First-principles data

a learned potential (on structures that it relaxed and DFT didn't) predicts that Y<sub>4</sub>HfN<sub>5</sub> (yttrium hafnium nitride) in R-3m, no. 166 (ion: N, by: vacancy, directions: 1) has an E<sub>m</sub>(V_N) along the lowest-barrier path (MLIP) of 3.46 eV.